When an ultrathin sheet of ordered InSe0.5S0.5 in P63mc, hexagonal (1 layer thick) is calculated with HSE06+D3 (remark: doubtful), the ionization potential is 6.72 eV.

We ran rev-vdW-DF2 on a (10-10)-oriented surface of mercury polonide in P3121, trigonal (13.3 Å slab) and found that its ionization potential is 4.65 eV.

We ran BEEF-vdW on an ultrathin sheet of ordered W0.2Mo0.8S2 in Cm, monoclinic (1 layer thick) and found that its ionization potential is 6.22 eV.

When a (100)-oriented surface of BaRbBr3 in Pmmn, orthorhombic (4.9 Å slab) is calculated with HSE12s, the ionization potential is 7.34 eV.

We ran r2SCAN meta-GGA on a (100)-oriented surface of Ba4PI5 in C2/m, monoclinic (10.1 Å slab) and found that its ionization potential is 4.80 eV.

When a (100)-oriented surface of Ag2KSbSe4 in I-42m, tetragonal (14.0 Å slab) is calculated with HSE06 hybrid DFT, the ionization potential is 5.48 eV.

When a (100)-oriented surface of ThBa2S6 in P42/nmc, tetragonal (10.9 Å slab) is calculated with r2SCAN meta-GGA, the ionization potential is 4.48 eV.

We ran HISS+SOC on a (11-20)-oriented surface of BiHgAs in P3m1, trigonal (8.2 Å slab) (remark: doubtful: this k-mesh is coarse for a metal) and found that its ionization potential is 4.71 eV.

We ran DFT-LDA on a (10-10)-oriented surface of ZnCdMgSe3 in P63mc, hexagonal (7.2 Å slab) and found that its ionization potential is 6.04 eV.

We ran optB86b-vdW on an ultrathin sheet of MgPSe3 in R-3, rhombohedral (1 layer thick) and found that its ionization potential is 6.04 eV.

We ran HSEsol on the (11-20) surface of LuBiO2 in R-3m (6.8 Å film) (remark: doubtful: this k-mesh is coarse for a metal) and found that its ionization potential is 2.94 eV.

We ran HSE12s on a (100)-oriented surface of ZnCa2O3 in Cmc21, orthorhombic (11.2 Å slab) and found that its ionization potential is 4.36 eV.